{"compound": "Al2 As1 P1", "space_group": "Pmn2₁, #31", "system": "-2.4% uniaxial strain along [010]", "method": "PBEsol", "lowest q = 0 optical phonon frequency ν_opt (minus sign if imaginary) [1/cm]": 64.48, "mean high-frequency relative permittivity": 8.993, "n_avg (long-wavelength limit, mean over directions)": 2.999}
{"compound": "Ba2 S4 Si1", "space_group": "Ama2, #40", "method": "SevenNet-0 (machine-learned potential)", "lowest q = 0 optical phonon frequency ν_opt (minus sign if imaginary) [1/cm]": 24.07}
{"compound": "B1 Co6 Hf2", "space_group": "Fm3̄m, #225", "method": "PBEsol", "lowest q = 0 optical phonon frequency ν_opt (minus sign if imaginary) [1/cm]": 95.18}
{"compound": "Ni9 P2 Zn1", "space_group": "P4/mmm, #123", "method": "SevenNet-0 (machine-learned potential)", "lowest q = 0 optical phonon frequency ν_opt (minus sign if imaginary) [1/cm]": -87.39}
{"compound": "Cu2SO3", "space_group": "P21/c", "method": "SevenNet-0 (machine-learned potential)", "lowest q = 0 optical phonon frequency ν_opt (minus sign if imaginary) [1/cm]": 49.77}
{"compound": "S1 Sc2 Y1", "space_group": "R3̄m, #166", "method": "HSE06", "lowest q = 0 optical phonon frequency ν_opt (minus sign if imaginary) [1/cm]": 82.27}
{"compound": "SnF4", "space_group": "C2/c", "system": "at 4 GPa", "method": "r2SCAN+D3(BJ)", "lowest q = 0 optical phonon frequency ν_opt (minus sign if imaginary) [1/cm]": 124.0}
{"compound": "C₄H₅N₃O₂", "space_group": "P1, #1", "system": "at 1.5 GPa", "method": "HSE06+D3(BJ)", "lowest q = 0 optical phonon frequency ν_opt (minus sign if imaginary) [1/cm]": 86.66}
{"compound": "Bi1 Cu1 S1", "space_group": "P1, #1", "method": "PBEsol", "lowest q = 0 optical phonon frequency ν_opt (minus sign if imaginary) [1/cm]": 31.08}
{"compound": "Nb10 W1", "space_group": "C2/m, #12", "method": "PBEsol", "lowest q = 0 optical phonon frequency ν_opt (minus sign if imaginary) [1/cm]": 39.64}
{"compound": "Mn2NiAl2B2", "space_group": "Cmmm", "method": "SevenNet-0 (machine-learned potential)", "remark": "doubtful: it relaxed to a cell whose proportions differ from the given one's by over 8%", "lowest q = 0 optical phonon frequency ν_opt (minus sign if imaginary) [1/cm]": 42.84}
{"compound": "Si1 Sn1", "space_group": "P6₃mc, #186", "system": "+2% biaxial strain in the (0001) plane", "method": "PBEsol", "lowest q = 0 optical phonon frequency ν_opt (minus sign if imaginary) [1/cm]": 46.59}
{"compound": "C₃H₅N₅", "space_group": "P2₁/c, #14", "system": "at 1 GPa", "method": "rVV10", "lowest q = 0 optical phonon frequency ν_opt (minus sign if imaginary) [1/cm]": 34.09}
{"compound": "Nb5Bi", "space_group": "Cmmm", "method": "PET-OMat-S (machine-learned potential)", "lowest q = 0 optical phonon frequency ν_opt (minus sign if imaginary) [1/cm]": 71.42}
{"compound": "Bi4 Sb3 Se1", "space_group": "Pm, #6", "method": "PBEsol", "lowest q = 0 optical phonon frequency ν_opt (minus sign if imaginary) [1/cm]": 23.43}
{"compound": "Co1 Fe1 Zr2", "space_group": "P4/mmm, #123", "method": "EAM (force field)", "lowest q = 0 optical phonon frequency ν_opt (minus sign if imaginary) [1/cm]": 137.6}
{"compound": "C₂₈H₂₀F₄N₆", "space_group": "P2₁/m, #11", "system": "at 1.5 GPa", "method": "r2SCAN+D3(BJ)", "lowest q = 0 optical phonon frequency ν_opt (minus sign if imaginary) [1/cm]": 20.03}
{"compound": "Ba3 Gd2 Se6", "space_group": "I4/mmm, #139", "method": "MACE-MPA-0 (machine-learned potential)", "lowest q = 0 optical phonon frequency ν_opt (minus sign if imaginary) [1/cm]": -33.34}
{"compound": "alpha-NbO₂", "method": "HSE06", "lowest q = 0 optical phonon frequency ν_opt (minus sign if imaginary) [1/cm]": 75.55}
{"compound": "Cs1 Na1 Po1", "space_group": "P4/nmm, #129", "method": "PBEsol", "lowest q = 0 optical phonon frequency ν_opt (minus sign if imaginary) [1/cm]": 37.64, "mean high-frequency relative permittivity": 5.053, "absorption edge at α = 10 μm⁻¹ [eV]": 2.556, "reflectance at 589 nm [%]": 21.87, "589 nm refractive index": 2.729, "extinction coefficient at 589 nm": 0.255}
{"compound": "Fe4 Ni1", "space_group": "I4/m, #87", "method": "SevenNet-l3i5 (machine-learned potential)", "lowest q = 0 optical phonon frequency ν_opt (minus sign if imaginary) [1/cm]": 119.8}
{"compound": "P1 Pd2 Te3", "space_group": "P3̄m1, #164", "method": "r2SCAN", "lowest q = 0 optical phonon frequency ν_opt (minus sign if imaginary) [1/cm]": 67.12}
{"compound": "Ag1 Cu1 F2 S2 Sr2", "space_group": "P4̄m2, #115", "method": "PET-MAD-S 1.6 (machine-learned potential)", "lowest q = 0 optical phonon frequency ν_opt (minus sign if imaginary) [1/cm]": -66.43}
{"compound": "Al2 Au6 Cu1", "space_group": "C2/m, #12", "method": "EAM (force field)", "lowest q = 0 optical phonon frequency ν_opt (minus sign if imaginary) [1/cm]": 32.24}